Simulation summary

| crystal | case | functional | remark | mean Born effective charge of H along a [e] | mean Born effective charge of H along b [e] | mean Born effective charge of H along c [e] |
|---|---|---|---|---|---|---|
| SrZrO₃ perovskite (1 Ga replacing Zr, 1 H interstitial, 8-f.u. cell) | most favorable arrangement found, cell and ions relaxed, space group P1, referred to pseudo-cubic axes a ≤ b ≤ c | PBEsol on r2SCAN+rVV10 geometries | not checked against measurements | 0.85 | 0.32 | 0.80 |